We ran HSE06 on r²SCAN geometries on an O vacancy (charge +1; the missing O was bonded to 2 Ga and 2 Zn; nearest metals Ga at 1.7 Å, Zn at 2.1 Å, Zn at 2.3 Å, Ga at 2.6 Å and Zn at 3.5 Å) in low-density amorphous structure of InGaZnO4 at 5.24 grams per cubic centimetre (remark: not checked against measurements; a learned potential made the glass; the structure isn't a minimum in HSE06; this form is never the stable one in HSE06) and found that its standard deviation of the full EPR spectrum due to In, Ga and H hyperfine splittings is 78.2 mT, its standard deviation σ of the entire In, Ga and H hyperfine pattern in ESR after removing the nucleus with the largest contribution is 18.9 mT and its effective fraction of the ~170-atom cell over which the spin is delocalised (participation ratio) is 0.033.